Simulation summary

formula  case  theory  remark  core-level C 1s binding-energy shift (relative to C bonded to 2 H and 2 C in gaseous Ru(chd)(CO)3) [eV]
SiO₂ (amorphous, 4.1 surface OH per nm²)  C atom (in a molecule with no bond to the surface; bonded to 2 H and 2 C; one of 2 alike) of intact adsorbed tricarbonyl(1,3-cyclohexadiene)ruthenium, at a coverage of 0.69/nm²  PBEsol ΔSCF on r2SCAN+rVV10 geometries  not checked against measurements; one small patch, and a learned potential made the glass; the surface is metastable, as it has a lower form  -0.53